Calculated properties

With LDA, we obtain for Sn3S2Se4 in P-3m1, #164 (remark: doubtful: it includes the strain energy of another functional's geometry) a formation energy of -0.39 eV atom⁻¹.
With OFR2, we obtain for Ni2PtSe6 in R-3, #148 a N(E) within ~0.4 eV of EF of 0.422 states/eV per atom.
With PBEsol, we obtain for ordered Sn0.3Si0.7 in I-4m2, #119 (uniaxial [110] strain of -1.5%) (remark: without LO-TO splitting) a highest phonon wavenumber at q = 0 (without LO–TO splitting) of 466 cm-1.
Calculations on SrAgNiZn in R3m, #160 with MACE-MPA-0 (machine-learned potential) (remark: without LO-TO splitting) yield a highest phonon wavenumber at q = 0 (without LO–TO splitting) of 190 cm-1.
With HSE06+D3(BJ), we obtain for SnZr2S3Se3 in P3m1, #156 a bulk modulus B of 43 GPa.
With SevenNet-l3i5 (machine-learned potential), we obtain for ordered Cd0.8Hg0.2S in I-4m2, #119 a volume of 26.4 A^3/atom.
With PBEsol, we obtain for Rh5Al3 in Cmmm (remark: without LO-TO splitting) a highest phonon wavenumber at q = 0 (without LO–TO splitting) of 378 cm-1.
Calculations on PtPd2 in Cmcm, #63 (in the PtNi2 lattice) with r2SCAN+rVV10 yield a N(E) within ~0.2 eV of EF of 1.353 states/eV per atom.